Compound  Case  Method  Remark  Energy of the crystal that it was cut from relative to the bulk wurtzite (P63mc) phase [meV per cation]
substrate-free film of 7 cation planes cut parallel to (110) from a halite-type GaN crystal (Fm-3m)  bare surfaces  r²SCAN+rVV10  not checked against measurements  867.8
a free-standing (110) film of 7 cation layers cut from rock salt (Fm-3m) ZnO  bare  r²SCAN on r²SCAN+rVV10 geometries  not checked against measurements  203.3